hybrid DFT (HSE06) run on alpha-Al2O3 in R-3c, No. 167, C substituting for O next to Mg substituting for Al, minimum-energy configuration at every charge state (remark: the supercell may bias an open shell's anisotropy; a charge isn't stable at this strain; not checked against measurements) finished: transition level above the valence band top at -2% biaxial strain in the (001) plane (0/-1) = 3.203 eV